DFT results

Q: What does r2SCAN-D4//ωB97X-D3(BJ) give for the gas-phase dissociative ionization e⁻ + AlBrI2 → AlBrI + I⁺ + 2 e⁻ (remark: not checked against measurements)?
A: The thermochemical reaction threshold ΔE(0 K) is 13.66 eV.

Task: estimate the ωB97M-V//ωB97X-D3(BJ) result for the electron-attachment-induced cleavage of vapor-phase SiHCl2Br into neutral SiHClBr and the atomic chlorine anion (remark: not checked against measurements).
Answer: thermochemical reaction threshold ΔE(0 K) 1.15 eV